Computed values

HSE06 run on Zn₃Se₂Te [I-4m2], ε_[100] = +2%, uniaxial finished: computed bandgap energy = 1.96 eV